* a-Si3N4 surface bearing 4.3 NH2 groups and 4.3 NH groups per nm², reaction [C2H3O2]* + Hf(NO3)4 → NO3* + [C2H3O2]Hf(NO3)3 at a full inhibitor layer of acetic acid (bound by AcOH + NH2* → C2H3O2* + NH3; 4.3 per nm²), 1.16 nm² cell, gas at 10 Pa: transition-state theory on optB88-vdW//r²SCAN+rVV10 (remark: not checked against measurements; from a constrained structure, not a true saddle; its edge-sharing tetrahedra may be unusually reactive; one patch of a glass that a learned potential made; the slab has a lower form; with estimated vibrations) log10(net TOF / s⁻¹) at 150 °C, without competing reactions -19.8, log10(net TOF / s⁻¹) at 250 °C, without competing reactions -16.6, log10(net TOF / s⁻¹) at 350 °C, without competing reactions -14.5
* bare Ru(0001) surface, reaction Ru(cymene)(chd) → C16H21Ru* + H* (by C-H scission; Ru(cymene)(chd) = (1,3-cyclohexadiene)(p-cymene)ruthenium) at a full inhibitor layer of acetic acid (bound by AcOH → C2H3O2* + ½ H2; 7.6 per nm²), less one molecule per cell,, 1.57 nm² cell, gas at 10 Pa: transition-state theory on rev-vdW-DF2//r²SCAN+rVV10 (remark: not checked against measurements; assumes that the H is carried off; with estimated vibrations) log10(net TOF / s⁻¹) at 150 °C, without competing reactions -16.5, log10(net TOF / s⁻¹) at 250 °C, without competing reactions -13.9, log10(net TOF / s⁻¹) at 350 °C, without competing reactions -12.1
* bare W(110), reaction HfCp(NMe2)3 → C11H22HfN3* + H* (by C-H scission; HfCp(NMe2)3 = (cyclopentadienyl)tris(dimethylamido)hafnium) at a full inhibitor layer of ethanol (bound by EtOH → C2H5O* + ½ H2; 6.7 per nm²), 1.48 nm² cell, gas at 10 Pa: transition-state theory on rev-vdW-DF2//r²SCAN+rVV10 (remark: not checked against measurements; a product has no bond to the surface, and might desorb; an unconfirmed saddle; assumes that the H is carried off; with estimated vibrations) log10(net TOF / s⁻¹) at 150 °C, without competing reactions -28.6, log10(net TOF / s⁻¹) at 250 °C, without competing reactions -24.5, log10(net TOF / s⁻¹) at 350 °C, without competing reactions -21.7
* a-SiO2 (4.1 OH/nm²), reaction O-[C3H9Si]* + Si2Cl6 → O-Si(SiCl3)Cl2* + [C3H9Si]Cl at a full inhibitor layer of (dimethylamino)trimethylsilane (bound by SiMe3(NMe2) + H* → SiC3H9* + C2H7N; 2.8 per nm²), less one molecule per cell,, 1.45 nm² cell, gas at 10 Pa: transition-state theory on r²SCAN+rVV10 (remark: not checked against measurements; a higher saddle may lie on the way; one patch of a glass that a learned potential made; the slab has a lower form; with estimated vibrations) log10(net TOF / s⁻¹) at 250 °C, without competing reactions -20.5, log10(net TOF / s⁻¹) at 400 °C, without competing reactions -16.3, log10(net TOF / s⁻¹) at 550 °C, without competing reactions -13.5
* clean TiN (100) facet, reaction C2H5O* + H2O → EtOH + OH* at a full inhibitor layer of ethanol (bound by EtOH → C2H5O* + ½ H2; 6.7 per nm²), 1.78 nm² cell, gas at 10 Pa: transition-state theory on r²SCAN+rVV10 (remark: this method missed its lab check on layers' densities and losses; the reference surface relaxed to a lower form) log10(net TOF / s⁻¹) at 150 °C, without competing reactions -0.1, log10(net TOF / s⁻¹) at 250 °C, without competing reactions 1.1, log10(net TOF / s⁻¹) at 350 °C, without competing reactions 1.8, log10(net TOF / s⁻¹) at 450 °C, without competing reactions 2.3
* a-Ta2O5 (4.7 OH/nm²), reaction [C2H3O2]H* + Ru(EtCp)2 → [C2H3O2]Ru(EtCp)* + EtCpH (Ru(EtCp)2 = bis(ethylcyclopentadienyl)ruthenium) at a full inhibitor layer of acetic acid (bound by AcOH + OH* → C2H3O2* + H2O; 3.9 per nm²), less one molecule per cell,, 1.27 nm² cell, gas at 10 Pa: transition-state theory on ωB97M-V//r²SCAN+rVV10 (remark: not checked against measurements; from a constrained structure, not a true saddle; its electronic state is in doubt; one patch of a glass that a learned potential made; the slab has a lower form; with estimated vibrations) log10(net TOF / s⁻¹) at 150 °C, without competing reactions -19.0, log10(net TOF / s⁻¹) at 250 °C, without competing reactions -13.3, log10(net TOF / s⁻¹) at 350 °C, without competing reactions -11.3
* bare Cu(111) surface, reaction RuCp2 → C10H9Ru* + H* (by C-H scission; RuCp2 = bis(cyclopentadienyl)ruthenium) at a full inhibitor layer of 3-hexyne (bound by hexyne → C6H9* + ½ H2; 2.7 per nm²), less one molecule per cell,, 1.48 nm² cell, gas at 10 Pa: transition-state theory on rev-vdW-DF2//r²SCAN+rVV10 (remark: not checked against measurements; an unconfirmed saddle; assumes that the H is carried off; the inhibitors move aside, over an unknown barrier; with estimated vibrations) log10(net TOF / s⁻¹) at 150 °C, without competing reactions -7.2, log10(net TOF / s⁻¹) at 250 °C, without competing reactions -5.8, log10(net TOF / s⁻¹) at 350 °C, without competing reactions -4.8
* a-HfO2 (6.7 OH/nm²), reaction OH* + Si(nBu)(OH)3 → C4H11O3Si* + H2O (Si(nBu)(OH)3 = butyltrihydroxysilane), 1.19 nm² cell, gas at 10 Pa: transition-state theory on rev-vdW-DF2//r²SCAN+rVV10 (remark: this method missed its lab check on sticking probabilities; a lower path may exist; one patch of a glass that a learned potential made; with estimated vibrations) log10(net TOF / s⁻¹) at 150 °C, without competing reactions 4.3, log10(net TOF / s⁻¹) at 250 °C, without competing reactions 4.3, log10(net TOF / s⁻¹) at 350 °C, without competing reactions 4.2, log10(net TOF / s⁻¹) at 450 °C, without competing reactions 4.0